DFT results

When the (001) surface of LaYMn4Si4 (space group P4/mmm) is calculated with RPBE, the adsorption energy of H by RPBE is -0.23 eV, the adsorption energy of N by RPBE is -1.48 eV and the adsorption energy of H less that of N by RPBE is 1.258 eV. We ran RPBE on the (001) facet of NbRuB (space group Pmma) (slab: large) and found that its adsorption energy of H by RPBE is -0.69 eV. We ran RPBE on the (001) surface of Cu2MgSnS4 (space group I-42m) and found that its adsorption energy of H by RPBE is 0.77 eV. We ran RPBE on the (102) surface of TmWC2 (space group Pnma) (slab: large) and found that its adsorption energy of H by RPBE is -0.58 eV. We ran RPBE on the (111) facet of Fe<sub>5</sub>B<sub>2</sub> (space group Cmmm) and found that its adsorption energy of H by RPBE is -0.58 eV, its adsorption energy of CH3 by RPBE is 0.57 eV and its adsorption energy of H less that of CH3 by RPBE is -1.15 eV. We ran RPBE on the (0001) facet of DyMn<sub>6</sub>Ge<sub>6</sub> (space group P6/mmm) (slab: large) and found that its adsorption energy of H by RPBE is -0.70 eV. We ran RPBE on the (01-11) facet of U<sub>2</sub>O<sub>2</sub>Se (space group P-3m1) and found that its adsorption energy of H by RPBE is 0.48 eV. When the (001) facet of HfCuSiAs (space group P4/nmm) is calculated with RPBE, the adsorption energy of H by RPBE is -0.37 eV, the adsorption energy of CH3 by RPBE is 0.45 eV and the adsorption energy of H less that of CH3 by RPBE is -0.82 eV.